Calculated properties

TiMoS2Se2 [P3m1], neutral Se_{Mo} center, 24-atom simulation cell, with respect to the elemental phases by r2SCAN meta-GGA (remark: doubtful: it includes the strain energy of another functional's geometry) -> defect formation enthalpy ΔH_f 5.20 eV